| Compound | System | Functional | Remark | (+1/-1) charge transition level above the VBM of GaN [eV] | (+1/-1) charge transition level below the CBM of GaN [eV] | Thermodynamic charge-state transition energy (+1/-1) measured from the valence band top of amorphous Si3N4 [eV] | Energy from the +1/-1 transition level up to the amorphous Si3N4 CBM [eV] |
|---|---|---|---|---|---|---|---|
| interstitial H near the interface of Si3N4 on the polar faces of GaN | 5.0 Å into amorphous Si3N4 from interface 1, Ga face (0001) of GaN against Si3N4, bonded to 1 N at charge +1 and to 1 Si at charge -1 | HSE06 | one site in one model; its depth differs with its charge; this method missed its lab check | 3.05 | 0.16 | 2.66 | 1.78 |